DFT results

At the transition-state theory on optB88-vdW//r²SCAN+rVV10 (no better than guessing on published processes) level, the initial uptake of tricarbonyl(1,3-cyclohexadiene)ruthenium after the inhibitor trimethoxy(propyl)silane (100 Pa; a layer with a one-molecule gap in each cell wherever it stays) on bare Ru(0001) versus methylated amorphous SiO2 (a model of SiOCH), with 2.8 Si-CH3 and 1.4 OH per nm² (precursor pressure at the surface 10 Pa) (remark: r2SCAN+rVV10 missed its lab check on sticking probabilities; first steps on ideal surfaces, not a film's selectivity; one patch of a glass that a learned potential made; the limits are for a further step that takes 1 s or no time; the slab may have a lower form; this approach missed its lab check on selectivity; uptake on Ru(0001) may be too high) shows a lower limit of log10 of the uptake-rate ratio Ru(0001)/SiOCH at 150 °C of 11.7, a lower limit of log10 of the uptake-rate ratio Ru(0001)/SiOCH at 250 °C of 10.7, a lower limit of log10 of the uptake-rate ratio Ru(0001)/SiOCH at 350 °C of 10.0, an upper limit of the log10 uptake-rate ratio Ru(0001)/SiOCH at 150 °C of 13.3, an upper limit of the log10 uptake-rate ratio Ru(0001)/SiOCH at 250 °C of 12.6 and an upper limit of the log10 uptake-rate ratio Ru(0001)/SiOCH at 350 °C of 11.4.